Calculated properties

Within GFN1-xTB (tight binding), GeBi4Te7 (space group P-3m1) is found to have a volume of 28.9 Å³ per atom.